DFT results

According to RPA+ on r2SCAN's orbitals, Ar hopping between interstitial positions in diamond-cubic carbon (charge state 0) (remark: At the highest saddle the closed shell isn't the lowest electronic state) has a 3D migration barrier of 2.71 eV.
At the HSE level, Co hopping between interstitial positions in 3C-carborundum (charge state 0, unpaired electrons: 1) shows a 3D migration barrier of 2.37 eV.
At the r²SCAN level, migration of the S(O)–V(O) pair in wurtzite zinc monoxide (charge state 0) (remark: In r2SCAN, at the highest saddle, a mostly filled level lies 0.18 eV above the host's conduction edge, so with that method's gap the defect may not hold this charge there) shows a (0 0 1) in-plane migration barrier of 2.69 eV, a maximum saddle-point energy of jumps in which the solute moves of 2.22 eV and an upper-bound estimate of the three-dimensional migration energy barrier of 2.84 eV.
According to HSE, Ag hopping between interstitial positions in ordered crystalline indium gallium zinc oxide (charge state +1) (remark: this method missed its lab check) has a diffusion barrier along [0 1 0] of 0.37 eV.
At the r²SCAN level, Zn migration by the interstitial mechanism in AlAs (space group F-43m) (zinc-blende, charge +2) shows a 3D migration barrier of 0.59 eV.
At the HSE level, Zr hopping between interstitial positions in garnet Y3Al5O12 (charge state +2) (remark: At the highest saddle the closed shell isn't the lowest electronic state; If the spin changes on the way, to 2 unpaired electrons, the barrier in r2SCAN could be as low as 1.94 eV; If the spin changes on the way, to 2 unpaired electrons, the barrier in HSE06 could be as low as 2.12 eV) shows a 3D migration barrier of 2.26 eV.
According to r²SCAN, migration of the Ga(Mg)–V(Mg) pair in rocksalt magnesium monoxide (charge state -1) has a 3D migration barrier of 2.05 eV and a maximum saddle-point energy of jumps in which the solute moves of 1.94 eV.
According to RPA+ on HSE06's orbitals, Si migration by the interstitial mechanism in ZnTe (zinc-blende, charge 0) (remark: this method missed its lab check) has a 3D migration barrier of 0.61 eV.
According to HSE, Sn hopping between interstitial positions in bixbyite yttrium sesquioxide (charge state +4) has a 3D migration barrier of 1.77 eV.
According to r2SCAN on a learned potential's paths, vacancy-mediated N self-diffusion in WTi7N8 (space group Fm-3m, cubic) (path: the easiest) has a migration barrier of 3.36 eV.
According to RPA+ on r2SCAN's orbitals, Zr hopping between interstitial positions in zincblende gallium monophosphide (charge state +1, unpaired electrons: 3) (remark: If the spin changes on the way, to 1 unpaired electrons, the barrier in r2SCAN could be as low as 1.49 eV; If the spin changes on the way, to 1 unpaired electrons, the barrier in HSE06 could be as low as 1.59 eV) has a 3D migration barrier of 2.45 eV.
At the HSE level, Fe hopping between interstitial positions in β-trisilicon tetranitride (charge state 0, unpaired electrons: 2) shows a migration energy barrier along the [0 0 1] direction of 0.40 eV.